Within r2SCAN meta-GGA, an O atom (bonded to 3 In and 2 Ga; 3.95 Å from the defect) at interstitial H (charge -1; as a hydroxyl; nearest metals Zn at 2.4 Å, Zn at 2.5 Å, In at 2.6 Å, Zn at 3.0 Å and Ga at 3.4 Å) in InGaZnO₄ (amorphous) (remark: not checked against measurements; a learned potential made the glass; metals trap two of the electrons, and in HSE06 such forms are almost never as stable as charge +1; without the cell's charged background, about 0.2 eV higher per unit of positive charge; with the core hole its sign may differ) is found to have an O 1s BE shift (initial state only) vs. mean O BE of the defect-free film of 0.51 eV and an initial-state oxygen 1s core-electron binding energy minus that of the same atom without the defect of 0.06 eV.